formula & space group & case & functional & volume [Å³ per atom] \\
\hline
tetragonal intermetallic ScIr$_2$In & P4/mmm & - & GGA-PBEsol & 16.2 \\
tetragonal intermetallic CuPt$_4$ & I4/m & under biaxial strain of -1.6% in the (001) plane & r²SCAN+SOC & 14.5 \\
rhombohedral ThCdNAs & R-3m & ε_[11-20] = +0.75%, uniaxial & r²SCAN & 21.0 \\
tetragonal intermetallic RbNaMg$_2$Bi$_2$ & P4mm & - & PBEsol+D3(BJ) & 30.6 \\